Relaxed structures from a DFT study of these cases:
- a 2-atom Sb cluster on α-cristobalite SiO2(101) with 2.4 OSiMe3 and 2.4 OH per nm²
- a single Sb adatom on α-cristobalite SiO2(101) with 2.4 OSiMe3 and 2.4 OH per nm²
- a 3-atom Sb cluster on α-cristobalite SiO2(101) with 2.4 OSiMe3 and 2.4 OH per nm²
- a 4-atom Sb cluster on α-cristobalite SiO2(101) with 2.4 OSiMe3 and 2.4 OH per nm²
- a 5-atom Sb cluster on α-cristobalite SiO2(101) with 2.4 OSiMe3 and 2.4 OH per nm²
- a 6-atom Sb cluster on α-cristobalite SiO2(101) with 2.4 OSiMe3 and 2.4 OH per nm²

They can include metastable forms and reference structures, such as a clean host or a free molecule. Learned potentials proposed many of the starting structures, and made any amorphous part.

A slab (C12H48O64Sb2Si36), relaxed in r2SCAN+rVV10 with the first 40 atoms held:
162
Lattice="12.8567 0 0 -2.0524 12.6918 0 0 0 30.6" pbc="T T F"
H 7.08 2.814 2
H 3.353 5.987 2
H -0.375 9.16 2
H 8.755 12.333 2
H 1.73 0.184 2.474
H 10.859 3.357 2.474
H 7.132 6.53 2.474
H 3.405 9.703 2.474
O 5.86 1.102 3.332
O 2.133 4.275 3.332
O 11.262 7.448 3.332
O 7.535 10.621 3.332
Si 6.589 2.542 3.355
Si 2.862 5.715 3.355
Si -0.866 8.888 3.355
Si 8.264 12.061 3.355
Si 2.254 0.294 3.843
O 9.266 0.518 3.774
Si 11.383 3.467 3.843
O 5.539 3.691 3.774
Si 7.656 6.64 3.843
O 1.812 6.864 3.774
Si 3.929 9.813 3.843
O 10.942 10.037 3.774
O 0 2.816 3.898
O 9.129 5.989 3.898
O 5.402 9.162 3.898
O 1.675 12.335 3.898
Si 5.232 0.017 4.345
O 2.383 1.84 4.29
Si 1.505 3.19 4.345
O 11.512 5.013 4.29
Si 10.634 6.363 4.345
O 7.785 8.186 4.29
Si 6.907 9.536 4.345
O 4.058 11.358 4.29
O 7.806 2.577 4.414
O 4.078 5.75 4.414
O 0.351 8.923 4.414
O 9.48 12.096 4.414
Si 9.103 1.722 4.835
Si 5.377 4.891 4.848
Si 1.649 8.069 4.84
O 10.41 2.671 4.867
O 6.681 5.845 4.867
O 2.957 9.016 4.866
Si 10.778 11.235 4.854
O -0.774 12.191 4.866
O 5.28 0.637 5.836
O 1.523 3.804 5.849
O 10.674 6.999 5.83
O 6.938 10.154 5.844
O 8.88 1.121 6.31
O 5.182 4.296 6.336
O 1.433 7.485 6.326
O 10.587 10.64 6.345
O 9.62 5.069 7.235
O 2.13 11.413 7.245
Si 4.848 0.192 7.325
O 0.499 1.891 7.307
Si 10.256 6.555 7.323
O 5.891 8.226 7.263
Si 6.518 9.713 7.341
Si 1.13 3.377 7.359
O 11.104 0.576 7.64
Si 9.606 1.158 7.748
O 7.381 3.767 7.73
O 3.642 6.94 7.669
Si 5.87 4.326 7.8
Si 2.145 7.528 7.773
O -0.102 10.1 7.779
Si -1.612 10.67 7.826
O 3.744 1.222 7.892
O 9.145 7.569 7.907
O 5.403 10.719 7.943
O 0.029 4.383 7.988
O 6.127 0.239 8.307
Si 12.555 0.882 8.29
O 9.694 2.667 8.329
O 2.426 3.441 8.32
Si 8.88 4.061 8.265
O 11.547 6.609 8.286
Si 5.112 7.229 8.274
O 7.785 9.767 8.335
Si 1.395 10.424 8.302
O 5.923 5.836 8.389
O 2.217 9.032 8.371
O -1.544 12.183 8.402
O 8.741 0.234 8.736
O 5.008 3.391 8.789
O 1.292 6.596 8.766
O 10.359 9.749 8.811
Si 5.326 12.062 8.847
Si 3.646 2.521 8.851
Si -0.075 5.742 8.866
Si 9.009 8.861 8.878
O 12.441 1.48 9.794
O 8.912 4.654 9.773
O 5.055 7.833 9.78
O 1.425 11.056 9.797
H 12.058 2.355 9.909
H 4.674 8.708 9.908
H 1.062 11.937 9.927
H 8.416 5.456 9.961
O 3.39 2.012 10.354
O -0.303 5.41 10.423
O 8.735 8.359 10.372
O 5.146 11.691 10.4
H 0.046 8.505 10.49
H 7.635 2.14 10.591
H 11.197 8.216 10.837
H 5.951 1.715 10.907
H 3.894 4.958 11.215
C -0.654 8.14 11.247
H 9.89 0.382 11.278
C 6.959 1.69 11.324
H 6.404 9.9 11.334
H 0.925 3.625 11.422
H 6.844 6.072 11.369
H 2.253 6.785 11.584
Si 5.444 12.648 11.741
H 5.247 3.98 11.784
Si -0.185 6.414 11.755
Si 3.174 2.663 11.873
Si 8.086 8.146 11.88
H 0.833 1.971 12.026
C 4.196 4.22 11.962
H 8.435 5.646 12.047
C 1.356 2.923 12.137
C 7.611 6.358 12.097
H -0.585 8.824 12.097
C 6.55 9.166 12.125
C 7.269 12.684 12.126
H 6.982 2.328 12.212
H 5.665 8.53 12.156
C 1.565 6.49 12.38
H 7.676 11.707 12.387
H 10.522 5.603 12.674
H 1.912 5.547 12.798
H 3.415 11.775 12.835
H 3.327 0.437 12.937
H 4.122 4.696 12.943
H 9.498 0.661 12.974
C 11.553 5.648 13.03
H 9.669 9.701 12.962
H 4.845 1.319 13.131
C 3.761 1.423 13.125
H 1.163 3.299 13.145
H 7.154 6.243 13.084
H 10.237 8.041 13.145
C 9.35 8.671 13.141
H 6.615 9.703 13.073
C 4.459 11.9 13.129
H 11.879 4.623 13.227
H 1.63 7.249 13.165
H 4.847 10.916 13.393
H 11.567 6.193 13.976
H 4.487 12.526 14.024
H 3.448 1.732 14.126
H 8.903 8.63 14.139
Sb 8.98 3.28 15.058
Sb 6.54 3.488 15.446

A slab (C12H48O64Sb2Si36), relaxed in r2SCAN+rVV10 with the first 40 atoms held:
162
Lattice="12.8567 0 0 -2.0524 12.6918 0 0 0 30.6" pbc="T T F"
H 7.08 2.814 2
H 3.353 5.987 2
H -0.375 9.16 2
H 8.755 12.333 2
H 1.73 0.184 2.474
H 10.859 3.357 2.474
H 7.132 6.53 2.474
H 3.405 9.703 2.474
O 5.86 1.102 3.332
O 2.133 4.275 3.332
O 11.262 7.448 3.332
O 7.535 10.621 3.332
Si 6.589 2.542 3.355
Si 2.862 5.715 3.355
Si -0.866 8.888 3.355
Si 8.264 12.061 3.355
Si 2.254 0.294 3.843
O 9.266 0.518 3.774
Si 11.383 3.467 3.843
O 5.539 3.691 3.774
Si 7.656 6.64 3.843
O 1.812 6.864 3.774
Si 3.929 9.813 3.843
O 10.942 10.037 3.774
O 0 2.816 3.898
O 9.129 5.989 3.898
O 5.402 9.162 3.898
O 1.675 12.335 3.898
Si 5.232 0.017 4.345
O 2.383 1.84 4.29
Si 1.505 3.19 4.345
O 11.512 5.013 4.29
Si 10.634 6.363 4.345
O 7.785 8.186 4.29
Si 6.907 9.536 4.345
O 4.058 11.358 4.29
O 7.806 2.577 4.414
O 4.078 5.75 4.414
O 0.351 8.923 4.414
O 9.48 12.096 4.414
Si 9.103 1.722 4.835
Si 5.377 4.892 4.846
Si 1.648 8.069 4.84
O 10.411 2.671 4.867
O 6.682 5.845 4.866
O 2.957 9.016 4.866
Si 10.778 11.235 4.856
O -0.774 12.19 4.866
O 5.283 0.636 5.835
O 10.676 7.005 5.826
O 6.938 10.155 5.844
O 1.517 3.798 5.853
O 8.88 1.12 6.31
O 5.184 4.295 6.333
O 1.43 7.486 6.326
O 10.589 10.64 6.347
O 9.634 5.064 7.22
O 2.129 11.412 7.245
Si 4.848 0.191 7.323
O 0.503 1.889 7.328
Si 10.259 6.554 7.317
O 5.886 8.228 7.257
Si 6.516 9.714 7.34
Si 1.133 3.377 7.367
O 11.105 0.575 7.636
Si 9.607 1.158 7.747
O 7.391 3.775 7.715
O 3.642 6.938 7.659
Si 5.879 4.328 7.792
Si 2.146 7.529 7.77
O -0.103 10.099 7.785
Si -1.615 10.664 7.831
O 3.744 1.224 7.885
O 9.142 7.56 7.902
O 5.407 10.725 7.943
O 0.035 4.385 8
O 6.126 0.241 8.305
Si 12.551 0.877 8.3
O 9.698 2.668 8.324
O 2.436 3.444 8.318
Si 8.889 4.064 8.255
O 11.551 6.613 8.278
Si 5.111 7.228 8.266
O 7.784 9.761 8.333
Si 1.395 10.425 8.305
O 5.925 5.838 8.381
O 2.219 9.033 8.369
O -1.553 12.175 8.414
O 8.742 0.239 8.74
Si 3.658 2.523 8.844
O 5.024 3.387 8.78
O 1.295 6.6 8.767
O 10.355 9.738 8.811
Si 5.327 12.067 8.848
Si -0.075 5.749 8.869
Si 9.004 8.85 8.876
O 12.42 1.467 9.807
O 8.921 4.664 9.76
O 5.047 7.83 9.772
O 1.428 11.054 9.8
H 12.053 2.349 9.918
H 8.439 5.476 9.939
H 4.653 8.699 9.9
H 1.074 11.939 9.932
O 3.419 2.013 10.348
O -0.311 5.43 10.426
O 8.72 8.338 10.366
O 5.141 11.696 10.4
H 0.02 8.531 10.511
H 7.693 2.141 10.673
H 5.994 1.747 10.949
H 11.176 8.222 10.866
H 3.928 4.986 11.185
H 9.893 0.315 11.326
H 6.836 6.021 11.338
C -0.672 8.153 11.269
H 6.382 9.865 11.332
C 6.995 1.687 11.381
H 1.004 3.73 11.359
H 2.252 6.805 11.552
H 5.285 4.002 11.736
Si -0.182 6.428 11.764
Si 5.435 12.622 11.761
H 0.85 2.06 11.889
Si 3.205 2.696 11.855
C 4.238 4.246 11.927
Si 8.062 8.103 11.869
H 8.423 5.608 12.034
C 1.388 2.994 12.066
C 7.592 6.313 12.074
H 5.642 8.487 12.14
H -0.604 8.831 12.124
C 6.527 9.124 12.118
C 7.256 12.621 12.166
H 7.014 2.301 12.286
C 1.577 6.52 12.362
H 7.64 11.632 12.42
H 10.545 5.59 12.708
H 1.936 5.585 12.79
H 3.373 11.77 12.802
H 3.346 0.477 12.936
H 4.178 4.722 12.909
H 9.676 9.628 12.918
H 9.491 0.586 13.023
C 11.58 5.648 13.05
H 4.855 1.368 13.149
C 3.771 1.466 13.125
H 1.153 3.327 13.08
H 7.121 6.2 13.056
H 1.65 7.291 13.134
C 9.323 8.616 13.136
H 6.589 9.652 13.071
C 4.415 11.856 13.113
H 11.917 4.628 13.248
H 10.193 7.964 13.17
H 4.773 10.852 13.343
Sb 10.841 12.311 13.546
H 11.599 6.197 13.994
H 4.446 12.445 14.032
H 3.437 1.772 14.12
H 8.869 8.631 14.13
Sb 0.147 0.408 15.894

A slab (C12H48O64Sb2Si36), relaxed in r2SCAN+rVV10 with the first 40 atoms held:
162
Lattice="12.8567 0 0 -2.0524 12.6918 0 0 0 30.6" pbc="T T F"
H 7.08 2.814 2
H 3.353 5.987 2
H -0.375 9.16 2
H 8.755 12.333 2
H 1.73 0.184 2.474
H 10.859 3.357 2.474
H 7.132 6.53 2.474
H 3.405 9.703 2.474
O 5.86 1.102 3.332
O 2.133 4.275 3.332
O 11.262 7.448 3.332
O 7.535 10.621 3.332
Si 6.589 2.542 3.355
Si 2.862 5.715 3.355
Si -0.866 8.888 3.355
Si 8.264 12.061 3.355
Si 2.254 0.294 3.843
O 9.266 0.518 3.774
Si 11.383 3.467 3.843
O 5.539 3.691 3.774
Si 7.656 6.64 3.843
O 1.812 6.864 3.774
Si 3.929 9.813 3.843
O 10.942 10.037 3.774
O 0 2.816 3.898
O 9.129 5.989 3.898
O 5.402 9.162 3.898
O 1.675 12.335 3.898
Si 5.232 0.017 4.345
O 2.383 1.84 4.29
Si 1.505 3.19 4.345
O 11.512 5.013 4.29
Si 10.634 6.363 4.345
O 7.785 8.186 4.29
Si 6.907 9.536 4.345
O 4.058 11.358 4.29
O 7.806 2.577 4.414
O 4.078 5.75 4.414
O 0.351 8.923 4.414
O 9.48 12.096 4.414
Si 9.104 1.723 4.833
Si 5.378 4.892 4.846
Si 1.648 8.068 4.842
O 10.411 2.671 4.867
O 6.682 5.846 4.866
O 2.957 9.015 4.866
Si 10.778 11.234 4.854
O -0.774 12.19 4.866
O 5.271 0.635 5.836
O 1.536 3.801 5.848
O 10.669 7.005 5.829
O 6.931 10.154 5.846
O 8.879 1.117 6.305
O 5.193 4.294 6.333
O 1.424 7.486 6.327
O 10.587 10.63 6.341
O 9.629 5.058 7.206
O 5.875 8.222 7.249
Si 4.846 0.183 7.324
O 0.506 1.881 7.295
Si 10.256 6.546 7.321
Si 6.51 9.705 7.342
O 2.132 11.401 7.253
Si 1.138 3.367 7.354
O 11.109 0.57 7.625
Si 9.611 1.152 7.737
O 7.391 3.78 7.747
O 3.629 6.93 7.661
Si 5.875 4.325 7.798
Si 2.133 7.519 7.776
O -0.104 10.089 7.785
Si -1.616 10.654 7.822
O 3.737 1.203 7.902
O 9.142 7.542 7.931
O 0.033 4.375 7.965
O 5.405 10.71 7.963
O 6.133 0.239 8.292
Si 12.559 0.874 8.275
O 9.703 2.66 8.316
O 2.427 3.425 8.324
Si 8.901 4.06 8.255
O 11.547 6.595 8.284
Si 5.097 7.227 8.263
O 7.781 9.744 8.331
Si 1.392 10.415 8.31
O 5.908 5.835 8.388
O 2.211 9.021 8.379
O -1.549 12.171 8.392
O 8.75 0.226 8.726
O 5.015 3.373 8.77
O 1.284 6.588 8.772
O 10.353 9.732 8.806
Si 5.329 12.068 8.848
Si 3.652 2.508 8.852
Si -0.078 5.722 8.859
Si 9.002 8.845 8.89
O 12.45 1.466 9.783
O 8.979 4.663 9.757
O 5.038 7.844 9.763
O 1.419 11.041 9.807
H 12.089 2.35 9.91
H 4.631 8.708 9.883
H 1.132 11.951 9.937
H 8.463 5.448 9.961
O 3.417 2.011 10.362
O -0.31 5.343 10.402
O 8.725 8.373 10.396
O 5.137 11.737 10.407
H 7.691 2.161 10.529
H -0.14 8.433 10.656
H 6.004 1.82 10.917
H 6.691 6.061 10.932
H 11.012 8.05 10.928
H 3.702 5.063 10.961
H 6.357 9.881 11.243
H 9.899 0.414 11.254
C 7.024 1.761 11.298
H 0.923 3.629 11.385
C -0.849 7.99 11.363
H 5.161 4.216 11.48
Si 7.512 0.014 11.734
C 4.114 4.402 11.729
Si 3.205 2.78 11.831
Si -0.318 6.263 11.796
C 7.299 6.286 11.812
H 2.087 6.82 11.773
Si 7.933 8.038 11.819
H 8.076 5.528 11.928
H 0.904 1.975 12.005
Sb -1.682 11.58 12.02
C 9.339 0.013 12.103
C 1.381 2.951 12.106
C 6.506 9.202 12.082
H 7.106 2.423 12.164
H 5.578 8.646 12.227
H -0.835 8.614 12.262
H 7.683 11.714 12.328
H 10.391 5.284 12.523
C 1.39 6.426 12.517
H 4.087 4.945 12.676
H 6.63 6.182 12.671
H 3.405 11.91 12.821
C 11.395 5.354 12.947
H 1.797 5.496 12.907
H 9.551 0.653 12.965
H 6.679 9.806 12.974
H 3.552 0.693 13.104
H 1.164 3.318 13.113
H 11.759 4.334 13.091
C 4.451 11.993 13.122
C 3.922 1.718 13.175
H 5.01 1.693 13.153
H 9.973 7.577 13.183
C 9.106 8.231 13.246
H 1.35 7.147 13.339
H 9.462 9.258 13.35
H 4.8 10.992 13.379
H 11.324 5.826 13.929
H 4.496 12.61 14.021
H 3.614 2.108 14.149
H 8.565 7.979 14.163
Sb -1.29 11.992 14.438

A slab (C12H48O64Sb2Si36), relaxed in r2SCAN+rVV10 with the first 40 atoms held:
162
Lattice="12.8567 0 0 -2.0524 12.6918 0 0 0 30.6" pbc="T T F"
H 7.08 2.814 2
H 3.353 5.987 2
H -0.375 9.16 2
H 8.755 12.333 2
H 1.73 0.184 2.474
H 10.859 3.357 2.474
H 7.132 6.53 2.474
H 3.405 9.703 2.474
O 5.86 1.102 3.332
O 2.133 4.275 3.332
O 11.262 7.448 3.332
O 7.535 10.621 3.332
Si 6.589 2.542 3.355
Si 2.862 5.715 3.355
Si -0.866 8.888 3.355
Si 8.264 12.061 3.355
Si 2.254 0.294 3.843
O 9.266 0.518 3.774
Si 11.383 3.467 3.843
O 5.539 3.691 3.774
Si 7.656 6.64 3.843
O 1.812 6.864 3.774
Si 3.929 9.813 3.843
O 10.942 10.037 3.774
O 0 2.816 3.898
O 9.129 5.989 3.898
O 5.402 9.162 3.898
O 1.675 12.335 3.898
Si 5.232 0.017 4.345
O 2.383 1.84 4.29
Si 1.505 3.19 4.345
O 11.512 5.013 4.29
Si 10.634 6.363 4.345
O 7.785 8.186 4.29
Si 6.907 9.536 4.345
O 4.058 11.358 4.29
O 7.806 2.577 4.414
O 4.078 5.75 4.414
O 0.351 8.923 4.414
O 9.48 12.096 4.414
Si 9.103 1.722 4.835
Si 5.377 4.891 4.848
Si 1.648 8.068 4.841
O 10.411 2.671 4.867
O 6.681 5.845 4.867
O 2.957 9.016 4.866
Si 10.778 11.235 4.854
O -0.774 12.191 4.866
O 5.279 0.638 5.835
O 1.525 3.804 5.849
O 10.674 6.999 5.829
O 6.935 10.154 5.845
O 8.88 1.121 6.309
O 5.186 4.296 6.337
O 1.432 7.485 6.327
O 10.588 10.639 6.345
O 9.621 5.068 7.232
O 2.133 11.411 7.246
Si 4.849 0.192 7.324
O 0.501 1.89 7.305
Si 10.256 6.554 7.323
O 5.89 8.226 7.265
Si 6.517 9.713 7.342
Si 1.131 3.376 7.358
O 11.106 0.577 7.634
Si 9.608 1.158 7.745
O 7.382 3.77 7.736
O 3.641 6.939 7.668
Si 5.87 4.326 7.801
Si 2.144 7.527 7.773
O -0.101 10.1 7.777
Si -1.611 10.669 7.825
O 3.744 1.22 7.894
O 9.146 7.567 7.907
O 5.404 10.718 7.95
O 0.03 4.383 7.983
O 6.13 0.242 8.303
Si 12.556 0.882 8.288
O 9.696 2.667 8.327
O 2.426 3.44 8.321
Si 8.883 4.061 8.266
O 11.547 6.608 8.286
Si 5.11 7.229 8.275
O 7.787 9.767 8.333
Si 1.396 10.424 8.303
O 5.921 5.836 8.391
O 2.217 9.031 8.372
O -1.545 12.182 8.402
O 8.745 0.233 8.734
O 5.008 3.389 8.788
O 1.291 6.596 8.768
O 10.361 9.747 8.81
Si 5.327 12.066 8.848
Si 3.646 2.519 8.852
Si -0.076 5.739 8.864
Si 9.01 8.86 8.877
O 12.438 1.481 9.791
O 8.924 4.655 9.774
O 5.05 7.833 9.78
O 1.424 11.054 9.798
H 12.052 2.354 9.904
H 4.66 8.704 9.907
H 1.064 11.936 9.929
H 8.423 5.453 9.967
O 3.392 2.01 10.355
O -0.303 5.397 10.418
O 8.735 8.36 10.371
O 5.145 11.707 10.404
H 0.025 8.487 10.516
H 7.636 2.152 10.563
H 11.173 8.197 10.846
H 5.956 1.738 10.909
H 3.847 4.976 11.188
H 9.899 0.401 11.253
C 6.97 1.713 11.311
H 6.802 6.091 11.296
C -0.682 8.117 11.264
H 6.405 9.912 11.303
H 0.909 3.597 11.42
H 2.222 6.775 11.645
H 5.223 4.02 11.738
Si 5.456 12.673 11.736
Si -0.216 6.387 11.762
Si 3.174 2.673 11.869
C 4.172 4.246 11.933
Si 8.061 8.139 11.868
H 0.843 1.945 12.035
H 8.355 5.631 12.041
C 9.336 0.016 12.106
C 1.352 2.906 12.138
C 7.544 6.359 12.055
H -0.619 8.794 12.12
C 6.548 9.193 12.108
H 7.01 2.361 12.191
H 5.652 8.574 12.164
C 1.521 6.466 12.424
H 7.692 11.731 12.367
H 10.478 5.55 12.626
H 1.866 5.521 12.838
H 9.521 0.688 12.95
H 4.108 4.727 12.912
H 3.436 11.809 12.853
H 3.373 0.463 12.958
C 11.501 5.596 13.004
H 7.044 6.252 13.022
H 9.66 9.647 12.993
H 6.633 9.75 13.043
H 4.873 1.376 13.139
C 3.787 1.459 13.133
H 1.156 3.286 13.145
C 4.481 11.937 13.138
H 11.83 4.57 13.19
H 1.564 7.217 13.219
H 10.195 7.974 13.158
C 9.319 8.62 13.153
H 4.871 10.957 13.41
H 11.491 6.125 13.96
H 4.517 12.573 14.026
H 3.47 1.774 14.131
H 8.86 8.573 14.144
Sb 9.051 3.216 15.095
Sb 6.621 3.625 15.367

A slab (C12H48O64Sb2Si36), relaxed in r2SCAN+rVV10 with the first 40 atoms held:
162
Lattice="12.8567 0 0 -2.0524 12.6918 0 0 0 30.6" pbc="T T F"
H 7.08 2.814 2
H 3.353 5.987 2
H -0.375 9.16 2
H 8.755 12.333 2
H 1.73 0.184 2.474
H 10.859 3.357 2.474
H 7.132 6.53 2.474
H 3.405 9.703 2.474
O 5.86 1.102 3.332
O 2.133 4.275 3.332
O 11.262 7.448 3.332
O 7.535 10.621 3.332
Si 6.589 2.542 3.355
Si 2.862 5.715 3.355
Si -0.866 8.888 3.355
Si 8.264 12.061 3.355
Si 2.254 0.294 3.843
O 9.266 0.518 3.774
Si 11.383 3.467 3.843
O 5.539 3.691 3.774
Si 7.656 6.64 3.843
O 1.812 6.864 3.774
Si 3.929 9.813 3.843
O 10.942 10.037 3.774
O 0 2.816 3.898
O 9.129 5.989 3.898
O 5.402 9.162 3.898
O 1.675 12.335 3.898
Si 5.232 0.017 4.345
O 2.383 1.84 4.29
Si 1.505 3.19 4.345
O 11.512 5.013 4.29
Si 10.634 6.363 4.345
O 7.785 8.186 4.29
Si 6.907 9.536 4.345
O 4.058 11.358 4.29
O 7.806 2.577 4.414
O 4.078 5.75 4.414
O 0.351 8.923 4.414
O 9.48 12.096 4.414
Si 9.103 1.722 4.833
Si 5.377 4.892 4.847
Si 1.648 8.068 4.841
O 10.411 2.671 4.867
O 6.681 5.846 4.866
O 2.957 9.015 4.867
Si 10.778 11.234 4.855
O -0.774 12.191 4.867
O 5.275 0.637 5.834
O 1.536 3.803 5.847
O 10.67 7.006 5.828
O 6.933 10.155 5.846
O 8.877 1.114 6.304
O 5.193 4.294 6.335
O 1.425 7.486 6.327
O 10.589 10.633 6.344
O 9.612 5.075 7.215
Si 4.843 0.2 7.325
O 0.495 1.895 7.299
Si 10.248 6.56 7.322
O 5.864 8.241 7.26
Si 6.507 9.722 7.344
O 2.123 11.419 7.259
Si 1.131 3.38 7.354
O 11.105 0.567 7.629
Si 9.61 1.159 7.737
O 3.626 6.932 7.67
O 7.384 3.777 7.756
Si 5.872 4.334 7.802
Si 2.132 7.528 7.777
O -0.105 10.095 7.793
Si -1.616 10.665 7.827
O 3.738 1.232 7.888
O 9.138 7.569 7.917
O 0.026 4.395 7.957
O 5.404 10.737 7.953
O 6.124 0.257 8.301
Si 12.554 0.882 8.276
O 9.714 2.673 8.298
O 2.415 3.44 8.331
Si 8.896 4.064 8.258
O 11.536 6.61 8.289
Si 5.095 7.235 8.269
O 7.774 9.762 8.34
Si 1.393 10.425 8.312
O 5.917 5.849 8.38
O 2.217 9.033 8.371
O -1.545 12.184 8.391
O 8.741 0.252 8.736
O 5.003 3.401 8.785
O 1.274 6.607 8.776
O 10.35 9.75 8.813
Si 3.645 2.526 8.853
Si -0.086 5.737 8.858
Si 8.998 8.861 8.889
Si 5.323 12.086 8.85
O 12.439 1.476 9.784
O 8.976 4.65 9.766
O 5.035 7.839 9.775
O 1.424 11.045 9.812
H 12.078 2.36 9.907
H 4.616 8.696 9.907
H 1.126 11.951 9.946
H 8.421 5.4 10
O 3.41 2.011 10.358
O -0.314 5.353 10.4
O 8.727 8.379 10.393
O 5.134 11.742 10.407
H 7.68 2.196 10.607
H -0.122 8.46 10.678
H 5.991 1.799 10.935
H 6.69 6.058 10.925
H 11.03 8.065 10.935
H 3.807 5.023 11.107
H 9.895 0.453 11.237
H 6.347 9.867 11.235
C 7.002 1.752 11.342
H 0.957 3.656 11.396
C -0.833 8.004 11.375
H 5.216 4.108 11.642
Si 7.52 0.005 11.741
H 2.118 6.791 11.71
Si -0.295 6.274 11.794
C 7.296 6.287 11.805
Si 7.938 8.036 11.814
Si 3.202 2.72 11.856
C 4.166 4.314 11.857
H 8.072 5.53 11.932
H 0.866 1.998 11.994
Sb -1.694 11.614 12.045
C 9.352 0.022 12.082
C 1.381 2.952 12.113
C 6.52 9.208 12.085
H 7.041 2.385 12.233
H -0.827 8.614 12.283
H 5.595 8.658 12.27
H 7.712 11.723 12.274
C 1.429 6.433 12.479
H 10.431 5.284 12.55
H 6.624 6.187 12.662
H 4.114 4.81 12.829
H 1.827 5.508 12.889
H 3.443 11.856 12.863
H 3.502 0.547 12.993
H 9.567 0.641 12.958
C 11.438 5.367 12.965
H 6.719 9.833 12.957
H 1.171 3.314 13.123
H 11.813 4.352 13.115
C 4.493 11.96 13.142
H 4.949 1.546 13.177
C 3.861 1.566 13.152
H 9.963 7.537 13.184
C 9.116 8.217 13.238
H 1.418 7.18 13.279
H 9.502 9.235 13.322
H 4.867 10.969 13.396
H 11.371 5.849 13.942
H 4.543 12.58 14.04
H 3.508 1.881 14.138
H 8.57 7.997 14.16
Sb -1.431 11.979 14.487

A slab (C12H48O64Sb2Si36), relaxed in r2SCAN+rVV10 with the first 40 atoms held:
162
Lattice="12.8567 0 0 -2.0524 12.6918 0 0 0 30.6" pbc="T T F"
H 7.08 2.814 2
H 3.353 5.987 2
H -0.375 9.16 2
H 8.755 12.333 2
H 1.73 0.184 2.474
H 10.859 3.357 2.474
H 7.132 6.53 2.474
H 3.405 9.703 2.474
O 5.86 1.102 3.332
O 2.133 4.275 3.332
O 11.262 7.448 3.332
O 7.535 10.621 3.332
Si 6.589 2.542 3.355
Si 2.862 5.715 3.355
Si -0.866 8.888 3.355
Si 8.264 12.061 3.355
Si 2.254 0.294 3.843
O 9.266 0.518 3.774
Si 11.383 3.467 3.843
O 5.539 3.691 3.774
Si 7.656 6.64 3.843
O 1.812 6.864 3.774
Si 3.929 9.813 3.843
O 10.942 10.037 3.774
O 0 2.816 3.898
O 9.129 5.989 3.898
O 5.402 9.162 3.898
O 1.675 12.335 3.898
Si 5.232 0.017 4.345
O 2.383 1.84 4.29
Si 1.505 3.19 4.345
O 11.512 5.013 4.29
Si 10.634 6.363 4.345
O 7.785 8.186 4.29
Si 6.907 9.536 4.345
O 4.058 11.358 4.29
O 7.806 2.577 4.414
O 4.078 5.75 4.414
O 0.351 8.923 4.414
O 9.48 12.096 4.414
Si 9.104 1.723 4.833
Si 5.377 4.892 4.847
Si 1.648 8.069 4.841
O 10.411 2.671 4.866
O 6.681 5.846 4.866
O 2.957 9.015 4.866
Si 10.778 11.234 4.855
O -0.774 12.191 4.866
O 5.273 0.636 5.835
O 1.534 3.801 5.848
O 10.671 7.004 5.828
O 6.931 10.151 5.848
O 8.877 1.118 6.304
O 5.19 4.296 6.335
O 1.424 7.488 6.327
O 10.589 10.634 6.344
O 9.596 5.077 7.209
O 2.102 11.419 7.246
Si 4.827 0.197 7.32
O 0.475 1.899 7.295
Si 10.237 6.559 7.318
O 5.849 8.238 7.256
Si 6.494 9.718 7.343
Si 1.118 3.38 7.353
O 11.091 0.567 7.645
Si 9.598 1.162 7.742
O 3.615 6.929 7.681
O 7.374 3.776 7.765
Si 5.861 4.333 7.805
Si 2.122 7.531 7.78
O -0.118 10.092 7.811
Si -1.626 10.667 7.832
O 3.722 1.232 7.878
O 0.017 4.403 7.949
O 9.127 7.574 7.902
O 5.389 10.736 7.944
O 6.101 0.247 8.305
Si 12.544 0.885 8.282
O 9.7 2.675 8.306
O 2.398 3.435 8.336
Si 8.886 4.069 8.26
O 11.517 6.606 8.296
Si 5.085 7.235 8.273
O 7.754 9.756 8.348
Si 1.385 10.428 8.313
O 5.905 5.848 8.385
O 2.211 9.038 8.369
O -1.554 12.187 8.391
O 8.719 0.254 8.731
O 4.987 3.397 8.78
O 1.256 6.617 8.776
O 10.329 9.755 8.813
Si 5.306 12.081 8.847
Si 3.63 2.52 8.85
Si -0.098 5.739 8.858
Si 8.984 8.857 8.886
O 12.442 1.482 9.789
O 8.971 4.666 9.764
O 5.032 7.847 9.776
O 1.436 11.056 9.808
H 12.08 2.364 9.916
H 4.621 8.707 9.904
H 1.134 11.96 9.945
H 8.452 5.446 9.977
O 3.4 1.999 10.353
O -0.32 5.349 10.399
O 8.719 8.354 10.384
O 5.124 11.733 10.404
H 7.636 2.172 10.551
H -0.15 8.458 10.677
H 5.959 1.787 10.941
H 6.66 6.062 10.939
H 11.007 8.056 10.948
H 3.764 5.025 11.055
H 9.88 0.49 11.229
H 6.361 9.873 11.223
C 6.982 1.747 11.317
H 0.942 3.644 11.386
C -0.853 7.998 11.379
H 5.194 4.131 11.574
Si 7.511 0.007 11.731
H 2.098 6.819 11.713
Si 3.196 2.729 11.843
C 4.146 4.33 11.808
Si -0.305 6.269 11.793
C 7.274 6.287 11.814
Si 7.931 8.03 11.812
H 8.043 5.521 11.934
H 0.863 1.997 12.013
C 9.344 0.037 12.067
C 1.376 2.954 12.111
C 6.526 9.219 12.078
Sb -1.61 11.624 12.056
H 7.051 2.399 12.192
H 7.718 11.741 12.24
H -0.842 8.607 12.288
H 5.595 8.681 12.267
C 1.417 6.437 12.478
H 10.422 5.278 12.554
H 6.608 6.196 12.678
H 4.11 4.842 12.773
H 1.831 5.511 12.87
H 6.732 9.849 12.945
H 3.44 11.855 12.863
H 3.493 0.586 13.041
H 9.556 0.643 12.953
C 11.432 5.354 12.963
H 1.173 3.333 13.116
H 11.805 4.336 13.101
C 4.489 11.971 13.14
C 3.867 1.605 13.159
H 4.955 1.572 13.164
H 9.94 7.503 13.198
C 9.115 8.211 13.231
H 1.398 7.169 13.291
H 9.533 9.218 13.286
H 4.872 10.986 13.409
H 11.373 5.826 13.946
H 4.534 12.604 14.03
H 3.537 1.957 14.141
H 8.561 8.036 14.16
Sb -1.512 11.999 14.508
